Formula & Symmetry & System & Method & Result \\
\hline
InGa$_{4}$As$_{3}$NSb & Cm & - & DFT-r2SCAN & crystal density 5.665 g/cm³; average nearest-neighbor distance ⟨d$_{NN}$⟩ 2.295 Å; a-axis lattice constant 13.06 Å; b lattice parameter 3.997 Å; unit-cell edge length c 9.736 Å; angle β between the conventional lattice vectors a and c 119.5 degrees \\
MgYAuCu & F-43m & - & DFT (LDA) & E$_{form}$ -0.50 eV/atom \\
Mg$_{2}$SnSiN$_{4}$ & I$\bar{4}$2m & external pressure of 15 GPa & PET-OMAD-S (machine-learned potential) & lattice thermal conductivity (κ$_{xx}$ + κ$_{yy}$ + κ$_{zz}$)/3 at 300 K 54.14 W/m-K; κ$_{L}$ (⊥ c, 300 K) 58.45 W/m-K; c-axis component of the lattice thermal conductivity tensor at 300 K 45.51 W/m-K; mean phonon thermal conductivity κ$_{ph}$ at 300 K, excluding phonon-isotope scattering 60.80 W/m-K \\
CsKNa2Te2 & P-3m1 & - & DFT-PBEsol & a-axis lattice constant 5.349 Å; unit-cell edge length c 8.825 Å; crystal density 3.593 g/cm³; average nearest-neighbor distance ⟨d$_{NN}$⟩ 3.313 Å \\